We ran r²SCAN+rVV10 on C18H13BrO2S (space group P21) and found that its electrons per atom (filled shells, C 2p) is 2.8, its band centre from the valence band top (filled shells, C 2p) is -5.09 eV, its electrons per atom (filled shells, H 1s) is 0.7, its band centre from the valence band top (filled shells, H 1s) is -6.04 eV, its electrons per atom (filled shells, O 2p) is 4.4 and its band centre from the valence band top (filled shells, O 2p) is -3.92 eV.

When Rb2ZnSi3O8 (space group P1) is calculated with DFT-r2SCAN, the electrons per atom (filled shells, O 2p) is 5.2 and the band centre from the valence band top (filled shells, O 2p) is -2.85 eV.